First-principles data

When W on Ti's site in cubic SrTiO3 [Pm-3m] is calculated with DFT-HSE06 (remark: a further charge may be stable), the highest thermodynamically stable charge state is 2 e and the minimum stable charge state is 0.00 e.

When the Se_O defect in anatase titania is calculated with r2SCAN with HSE06 band edges (remark: a further charge may be stable), the highest thermodynamically stable charge state is 6 e and the minimum stable charge state is 0.00 e.

When the Ni_Al defect in wurtzite aluminum nitride [No. 186] is calculated with r2SCAN with HSE06 band edges (remark: a charge may not be stable; this method missed its lab check), the highest thermodynamically stable charge state is 2 e.

We ran DD-RSH-CAM on the Ta_Al defect in Al3YN4 [No. 8] (ordered alloy, Wyckoff position 2a, coordinated by 4 N at an average distance of 1.95 Å) and found that its highest thermodynamically stable charge state is 2 e.

When the Br_O defect in HZO (HfZrO4) [No. 65] (site 4g, first coordination shell of 1 Hf and 2 Zr, d_avg = 2.10 Å) is calculated with DFT-HSE06 (remark: a lower state may be missing; a further charge may be stable; this method missed its lab check), the highest thermodynamically stable charge state is 1 e and the minimum stable charge state is -1 e.

We ran DFT-HSE06 on the Ta_i defect in diamond cubic silicon (remark: a lower state may be missing; this method missed its lab check) and found that its highest thermodynamically stable charge state is 2 e and its minimum stable charge state is -1 e.

We ran r2SCAN+rVV10 with HSE06 band edges on the B_i defect in wurtzite cadmium selenide (remark: a lower state may be missing) and found that its highest thermodynamically stable charge state is 3 e and its minimum stable charge state is 0.00 e.

When the Fe_Al defect in zincblende aluminum arsenide is calculated with r2SCAN with HSE06 band edges (remark: a further charge may be stable; this method missed its lab check), the highest thermodynamically stable charge state is 0.00 e and the minimum stable charge state is -1 e.

When the Pt_Ga defect in monoclinic gallia (Wyckoff position 4i, 6-fold coordinated by O, average bond length 2.00 Å) is calculated with DD-RSH-CAM (remark: a lower state may be missing; the carriers may be the host's own; a charge may not be stable; a further charge may be stable), the highest thermodynamically stable charge state is 3 e.

We ran DD-RSH-CAM on the As_Sn defect in rutile stannic oxide [No. 136] (remark: this method missed its lab check) and found that its highest thermodynamically stable charge state is 1 e and its minimum stable charge state is 0.00 e.

We ran r2SCAN with HSE06 band edges on interstitial H in 3C-SiC [F-43m] and found that its highest thermodynamically stable charge state is 1 e and its minimum stable charge state is -1 e.

When the W_Li defect in rhombohedral LN [No. 161] is calculated with r2SCAN with HSE06 band edges (remark: a further charge may be stable), the highest thermodynamically stable charge state is 5 e and the minimum stable charge state is -1 e.

When the Rh_Hf defect in monoclinic hafnium dioxide [No. 14] is calculated with DD-RSH-CAM (remark: the carriers may be the host's own; a charge may not be stable; a further charge may be stable), the highest thermodynamically stable charge state is 3 e.

We ran r2SCAN+rVV10 with HSE06 band edges on interstitial F in 2H-WSe2 [P63/mmc] (remark: a lower state may be missing) and found that its highest thermodynamically stable charge state is 0.00 e and its minimum stable charge state is -1 e.

We ran DD-RSH-CAM on Hf on Zr's site in ZrO2 [P42/nmc] (remark: the carriers may be the host's own; a charge may not be stable) and found that its highest thermodynamically stable charge state is 2 e.

We ran DD-RSH-CAM on the Ni_Al defect in aluminum antimonide (AlSb) [No. 216] (remark: this method missed its lab check) and found that its highest thermodynamically stable charge state is 0.00 e and its minimum stable charge state is -1 e.

We ran DD-RSH-CAM on the H_i defect in α-germanium monoselenide [No. 62] (remark: this method missed its lab check) and found that its highest thermodynamically stable charge state is 1 e and its minimum stable charge state is -1 e.

We ran DFT-HSE06 on the Si_B defect in cubic boron arsenide [No. 216] (remark: a further charge may be stable; this method missed its lab check) and found that its highest thermodynamically stable charge state is 1 e and its minimum stable charge state is 0.00 e.

When the Bi_Zn defect in B4 zinc(II) oxide is calculated with DD-RSH-CAM (remark: a further charge may be stable), the highest thermodynamically stable charge state is 1 e and the minimum stable charge state is 0.00 e.

We ran DFT-HSE06 on Sn on Ge's site in α-quartz GeO2 [P3121] and found that its highest thermodynamically stable charge state is 1 e and its minimum stable charge state is 0.00 e.

When the F_i defect in orthorhombic tantalum(V) nitride is calculated with DFT-HSE06 (remark: a lower state may be missing; the guest may have taken a host atom's site; this method missed its lab check), the highest thermodynamically stable charge state is 3 e.

When the Co_Pb defect in tetragonal perovskite lead titanium oxide is calculated with r2SCAN with HSE06 band edges (remark: a further charge may be stable; this method missed its lab check), the highest thermodynamically stable charge state is 1 e and the minimum stable charge state is -1 e.

We ran DD-RSH-CAM on Ba on Ga's site in wurtzite GaN [P63mc] (remark: this method missed its lab check) and found that its highest thermodynamically stable charge state is 1 e and its minimum stable charge state is -1 e.

When the Si_Te defect in alpha-tellurium dioxide is calculated with r2SCAN with HSE06 band edges (remark: a further charge may be stable), the highest thermodynamically stable charge state is 0.00 e and the minimum stable charge state is -2 e.